First-principles data

Within ωB97M-V//ωB97X-D3(BJ), the gas-phase ligand exchange Si(CH₃)₃[N(CH₃)₂] + GeH₄ ⟶ SiH(CH₃)₃ + GeH₃N(CH₃)₂ is found to have a Eckart tunneling factor at the highest transition state (100 °C) of 1, a Eckart tunneling factor at the highest transition state (200 °C) of 1, a Eckart tunneling factor at the highest transition state (300 °C) of 1 and a Eckart tunneling factor at the highest transition state (400 °C) of 1. the protonolysis reaction HfI₄(g) + H₂O₂(g) → Hf(OOH)I₃(g) + HI(g) was studied in ωB97M-V//ωB97X-D3(BJ), where its Eckart tunneling factor at the highest transition state (100 °C) equals 1.1, its Eckart tunneling factor at the highest transition state (200 °C) equals 1.1, its Eckart tunneling factor at the highest transition state (300 °C) equals 1.1 and its Eckart tunneling factor at the highest transition state (400 °C) equals 1. Within ωB97M-V//ωB97X-D3(BJ), the homogeneous gas reaction Ti(CH₃)Cl₃ + SiF₂ → Ti(SiClF₂)(CH₃)Cl₂ (bond insertion) is found to have a Eckart tunneling factor at the highest transition state (100 °C) of 1, a Eckart tunneling factor at the highest transition state (200 °C) of 1, a Eckart tunneling factor at the highest transition state (300 °C) of 1 and a Eckart tunneling factor at the highest transition state (400 °C) of 1. Within ωB97M-V//ωB97X-D3(BJ), the protonolysis reaction TaBr₄Cl(g) + HCl(g) → TaBr₃Cl₂(g) + HBr(g) is found to have a Eckart tunneling factor at the highest transition state (100 °C) of 1.2, a Eckart tunneling factor at the highest transition state (200 °C) of 1.1, a Eckart tunneling factor at the highest transition state (300 °C) of 1.1 and a Eckart tunneling factor at the highest transition state (400 °C) of 1.1. Within ωB97M-V//ωB97X-D3(BJ), the gas-phase ligand-exchange reaction WH₂F₄ + SiH₄ → WH₃F₃ + SiH₃F (remark: a structure keeps a stray imaginary mode) is found to have a Eckart tunneling factor at the highest transition state (100 °C) of 1, a Eckart tunneling factor at the highest transition state (200 °C) of 1, a Eckart tunneling factor at the highest transition state (300 °C) of 1 and a Eckart tunneling factor at the highest transition state (400 °C) of 1. Within ωB97M-V//ωB97X-D3(BJ), the gas-phase oxidative addition Ir(hfac)(CO)₂ + Si₂H₆ -> Ir(SiH₃)₂(hfac)(CO)₂ (hfac = hexafluoroacetylacetonate) (hfac: hexafluoroacetylacetonate) is found to have a Eckart tunneling factor at the highest transition state (100 °C) of 1, a Eckart tunneling factor at the highest transition state (200 °C) of 1, a Eckart tunneling factor at the highest transition state (300 °C) of 1 and a Eckart tunneling factor at the highest transition state (400 °C) of 1. Within ωB97M-V//ωB97X-D3(BJ), the protonolysis reaction NbF₂I₃(g) + HI(g) → NbFI₄(g) + HF(g) is found to have a Eckart tunneling factor at the highest transition state (100 °C) of 1.6, a Eckart tunneling factor at the highest transition state (200 °C) of 1.3, a Eckart tunneling factor at the highest transition state (300 °C) of 1.2 and a Eckart tunneling factor at the highest transition state (400 °C) of 1.2. the gas-phase reaction of NbBr₅ with (CH₃)₂NNH₂ to form Nb(CH₃N(CH₃)NH)Br₄ by proton transfer and HBr elimination was studied in ωB97M-V//ωB97X-D3(BJ), where its Eckart tunneling factor at the highest transition state (100 °C) equals 1, its Eckart tunneling factor at the highest transition state (200 °C) equals 1, its Eckart tunneling factor at the highest transition state (300 °C) equals 1 and its Eckart tunneling factor at the highest transition state (400 °C) equals 1. the gas-phase silylation Zr(N(CH3)2)4 + SiH4 → Zr(N(CH3)2)3(SiH3) + HN(CH3)2 was studied in ωB97M-V//ωB97X-D3(BJ), where its Eckart tunneling factor at the highest transition state (100 °C) equals 3.4, its Eckart tunneling factor at the highest transition state (200 °C) equals 2.1, its Eckart tunneling factor at the highest transition state (300 °C) equals 1.7 and its Eckart tunneling factor at the highest transition state (400 °C) equals 1.4. Within ωB97M-V//ωB97X-D3(BJ), the gas-phase ligand exchange SiHBr3 + SiH4 → SiH2Br2 + SiH3Br is found to have a Eckart tunneling factor at the highest transition state (100 °C) of 1, a Eckart tunneling factor at the highest transition state (200 °C) of 1, a Eckart tunneling factor at the highest transition state (300 °C) of 1 and a Eckart tunneling factor at the highest transition state (400 °C) of 1. the gas-phase ligand exchange Ti(N(CH3)2)3Cp + AlCl3 → Ti(N(CH3)2)3Cl + AlCpCl2 was studied in ωB97M-V//ωB97X-D3(BJ), where its Eckart tunneling factor at the highest transition state (100 °C) equals 1, its Eckart tunneling factor at the highest transition state (200 °C) equals 1, its Eckart tunneling factor at the highest transition state (300 °C) equals 1 and its Eckart tunneling factor at the highest transition state (400 °C) equals 1. Within ωB97M-V//ωB97X-D3(BJ), the homogeneous gas reaction in which RhCl(CO)₂ oxidatively adds H₂S to afford RhH(SH)Cl(CO)₂ is found to have a Eckart tunneling factor at the highest transition state (100 °C) of 1, a Eckart tunneling factor at the highest transition state (200 °C) of 1, a Eckart tunneling factor at the highest transition state (300 °C) of 1 and a Eckart tunneling factor at the highest transition state (400 °C) of 1. the reaction of Ni(tmeda)Cl₂ with F in the gas phase to form Ni(CH₃N(CH₃)CH₂CHN(CH₃)CH₃)Cl₂ + HF (tmeda: tetramethylethylenediamine) was studied in ωB97M-V//ωB97X-D3(BJ) (remark: spin-contaminated), where its Eckart tunneling factor at the highest transition state (100 °C) equals 1, its Eckart tunneling factor at the highest transition state (200 °C) equals 1, its Eckart tunneling factor at the highest transition state (300 °C) equals 1 and its Eckart tunneling factor at the highest transition state (400 °C) equals 1. the gas-phase ligand-exchange reaction TaH(CH₃)₃Cl + SiH₄ → TaH₂(CH₃)₃ + SiH₃Cl was studied in ωB97M-V//ωB97X-D3(BJ), where its Eckart tunneling factor at the highest transition state (100 °C) equals 1, its Eckart tunneling factor at the highest transition state (200 °C) equals 1, its Eckart tunneling factor at the highest transition state (300 °C) equals 1 and its Eckart tunneling factor at the highest transition state (400 °C) equals 1. the gas-phase protolysis YCp3 + HI → YCp2I + CpH was studied in ωB97M-V//ωB97X-D3(BJ), where its Eckart tunneling factor at the highest transition state (100 °C) equals 1.1, its Eckart tunneling factor at the highest transition state (200 °C) equals 1, its Eckart tunneling factor at the highest transition state (300 °C) equals 1 and its Eckart tunneling factor at the highest transition state (400 °C) equals 1. the protonolysis reaction Rh(CH₂CHCH₂)₃(g) + PH₃(g) → Rh(CH₂CHCH₂)₂(PH₂)(g) + CH₃CHCH₂(g) was studied in ωB97M-V//ωB97X-D3(BJ), where its Eckart tunneling factor at the highest transition state (100 °C) equals 4.3, its Eckart tunneling factor at the highest transition state (200 °C) equals 2.4, its Eckart tunneling factor at the highest transition state (300 °C) equals 1.8 and its Eckart tunneling factor at the highest transition state (400 °C) equals 1.5. Within ωB97M-V//ωB97X-D3(BJ), the gas-phase ligand exchange Ru(CH3)Cp(CO)2 + GeH4 → RuHCp(CO)2 + GeH3CH3 is found to have a Eckart tunneling factor at the highest transition state (100 °C) of 1, a Eckart tunneling factor at the highest transition state (200 °C) of 1, a Eckart tunneling factor at the highest transition state (300 °C) of 1 and a Eckart tunneling factor at the highest transition state (400 °C) of 1. the gas-phase abstraction Al(CH3CH(CH3)O)(CH3)2 + H → Al(CH3CH(CH3)O)(CH2)(CH3) + H2 was studied in ωB97M-V//ωB97X-D3(BJ), where its Eckart tunneling factor at the highest transition state (100 °C) equals 4.3, its Eckart tunneling factor at the highest transition state (200 °C) equals 2.4, its Eckart tunneling factor at the highest transition state (300 °C) equals 1.8 and its Eckart tunneling factor at the highest transition state (400 °C) equals 1.5. Within ωB97M-V//ωB97X-D3(BJ), the gas-phase oxidative addition WCp2 + H2S → WHCp2(SH) is found to have a Eckart tunneling factor at the highest transition state (100 °C, triplet path) of 1.3, a Eckart tunneling factor at the highest transition state (200 °C, triplet path) of 1.2, a Eckart tunneling factor at the highest transition state (300 °C, triplet path) of 1.1 and a Eckart tunneling factor at the highest transition state (400 °C, triplet path) of 1.1. the protonolysis reaction Ta(OH)₂Cl₃(g) + H₂O(g) → Ta(OH)₃Cl₂(g) + HCl(g) was studied in ωB97M-V//ωB97X-D3(BJ), where its Eckart tunneling factor at the highest transition state (100 °C) equals 1.1, its Eckart tunneling factor at the highest transition state (200 °C) equals 1.1, its Eckart tunneling factor at the highest transition state (300 °C) equals 1.1 and its Eckart tunneling factor at the highest transition state (400 °C) equals 1. the gas-phase protolysis Sn(N(CH3)2)4 + N2H4 → Sn(N(CH3)2)3(NH2NH) + HN(CH3)2 was studied in ωB97M-V//ωB97X-D3(BJ), where its Eckart tunneling factor at the highest transition state (100 °C) equals 2.9, its Eckart tunneling factor at the highest transition state (200 °C) equals 1.9, its Eckart tunneling factor at the highest transition state (300 °C) equals 1.6 and its Eckart tunneling factor at the highest transition state (400 °C) equals 1.4. Within ωB97M-V//ωB97X-D3(BJ), the gas-phase ligand-exchange reaction WOF₄ + GeH₄ → WH(O)F₃ + GeH₃F is found to have a Eckart tunneling factor at the highest transition state (100 °C) of 1.1, a Eckart tunneling factor at the highest transition state (200 °C) of 1, a Eckart tunneling factor at the highest transition state (300 °C) of 1 and a Eckart tunneling factor at the highest transition state (400 °C) of 1. Within ωB97M-V//ωB97X-D3(BJ), the gas-phase ligand-exchange reaction SnCl₂ + BBr₃ → SnBrCl + BBr₂Cl is found to have a Eckart tunneling factor at the highest transition state (100 °C) of 1, a Eckart tunneling factor at the highest transition state (200 °C) of 1, a Eckart tunneling factor at the highest transition state (300 °C) of 1 and a Eckart tunneling factor at the highest transition state (400 °C) of 1. Within ωB97M-V//ωB97X-D3(BJ), the silylation channel of the gas-phase Al(CH₃)₂Cl + Si₂Cl₆ reaction leading to Al(SiCl₃)(CH₃)₂ + SiCl₄ is found to have a Eckart tunneling factor at the highest transition state (100 °C) of 1, a Eckart tunneling factor at the highest transition state (200 °C) of 1, a Eckart tunneling factor at the highest transition state (300 °C) of 1 and a Eckart tunneling factor at the highest transition state (400 °C) of 1.